- D8m pentatungsten trisilicide, dilute Al solute: r2SCAN (remark: it replaces Si) dissolution energy at saturation 0.11 eV, volume change 2.2 Å³ per solute atom
- tetragonal Pd2Fe (space group #139), dilute Al solute: r2SCAN (remark: it replaces Fe) dissolution energy at saturation 0.18 eV, volume change 1.2 Å³ per solute atom
- rocksalt titanium nitride (space group #225), dilute Al solute: r2SCAN (remark: it replaces Ti) dissolution energy at saturation 0.97 eV, volume change -2.0 Å³ per solute atom
- tetragonal Pt5Co4 (space group #139), dilute Mn solute: r2SCAN (remark: it replaces Co) dissolution energy at saturation 0.43 eV, volume change 4.5 Å³ per solute atom, magnetic moment of the solute atom -3.9 μB
- hexagonal SnCu3 (space group #194), dilute S solute: r2SCAN (remark: it replaces Sn) dissolution energy at saturation 1.59 eV, volume change -2.5 Å³ per solute atom
- epsilon-ditungsten carbide, dilute Rh solute: r2SCAN (remark: it replaces W) dissolution energy at saturation 0.95 eV, volume change -0.2 Å³ per solute atom
- τ-manganese aluminum (space group #123), dilute Ga solute: r2SCAN (remark: it replaces Al) dissolution energy at saturation 0.01 eV, volume change 0.3 Å³ per solute atom
- Ta2N (space group P-31m), dilute Ru solute: r2SCAN (remark: it replaces Ta) dissolution energy at saturation 2.33 eV, volume change -2.2 Å³ per solute atom
- tetragonal Mg2BaGe2 (space group #139), dilute Rh solute: r2SCAN (remark: it replaces Ge) dissolution energy at saturation 0.54 eV, volume change -7.4 Å³ per solute atom
- SrRh2Ge2 (space group I4/mmm), dilute P solute: r2SCAN (remark: it replaces Ge) dissolution energy at saturation 0.03 eV, volume change -2.8 Å³ per solute atom
- cubic Al3Mn2 (space group #213), dilute Si solute: r2SCAN (remark: it replaces Mn) dissolution energy at saturation 0.54 eV, volume change 2.2 Å³ per solute atom
- monoclinic Ti3Te4 (space group #12), dilute Ir solute: r2SCAN+rVV10 (remark: it replaces Te) dissolution energy at saturation 1.99 eV, volume change -13.1 Å³ per solute atom
- hexagonal Ta5N6 (space group #193), dilute Y_Ta: r2SCAN dissolution energy at saturation 0.46 eV, volume change 6.3 Å³ per solute atom
- 2H AlCu3 martensite, dilute W solute: r2SCAN (remark: it replaces Cu) dissolution energy at saturation 1.81 eV, volume change 6.8 Å³ per solute atom
- C49 zirconium disilicide, dilute V solute: r2SCAN (remark: it replaces Zr) dissolution energy at saturation 1.40 eV, volume change -8.7 Å³ per solute atom, magnetic moment of the solute atom 0.8 μB
- chalcopyrite CdSnAs2 (space group I-42d), dilute Cu solute: r2SCAN+rVV10 (remark: it replaces Cd) dissolution energy at saturation 0.48 eV, volume change -19.0 Å³ per solute atom
- MnP-type platinum silicide, dilute Co solute: r2SCAN (remark: it replaces Pt) dissolution energy at saturation -0.03 eV, volume change -6.9 Å³ per solute atom
- cubic Ag8Ca3 (space group #229), dilute Mn solute: r2SCAN (remark: it replaces Ag) dissolution energy at saturation 0.37 eV, volume change -2.6 Å³ per solute atom, magnetic moment of the solute atom 4.2 μB
- TiSi2-type titanium digermanide, dilute S solute: r2SCAN (remark: it replaces Ge) dissolution energy at saturation 1.59 eV, volume change -1.9 Å³ per solute atom
- MAX-phase InZr2N, dilute Ti solute: r2SCAN (remark: it replaces Zr) dissolution energy at saturation 0.25 eV, volume change -5.2 Å³ per solute atom
- NiPt3Si4 (space group P21/m), dilute B solute on Si's site: r2SCAN dissolution energy at saturation 0.84 eV, volume change -5.6 Å³ per solute atom
- tetragonal Hf2Si (dihafnium silicide) (space group #140), dilute Sr solute: r2SCAN (remark: it replaces Hf) dissolution energy at saturation 3.52 eV, volume change 12.4 Å³ per solute atom
- cubic ordered W0.5Mo0.5 (space group #227), dilute Hf solute: r2SCAN (remark: it replaces Mo) dissolution energy at saturation 0.11 eV, volume change 3.8 Å³ per solute atom, strongest solute–vacancy binding energy among neighboring sites 0.09 eV
- Heusler GaMnCo2, dilute Sr solute: r2SCAN (remark: it replaces Mn) dissolution energy at saturation 5.71 eV, volume change 15.9 Å³ per solute atom, magnetic moment of the solute atom -0.1 μB